{"compound": "ordered ZnS0.2Se0.8", "space_group": "R3m", "method": "PET-OMat-S (machine-learned potential)", "lowest optical phonon at the zone centre (negative if imaginary) [cm⁻¹]": 38.00}